First-principles data

We ran r2SCAN with HSE06 band edges on a magnesium-on-gallium antisite (MgGa) in CuMg2GaSe4 (I-42m, no. 121) (remark: further charges may be stable) and found that its number of unpaired electrons per defect of charge 0 is 1 and its number of unpaired electrons per defect of charge -1 is 0.00.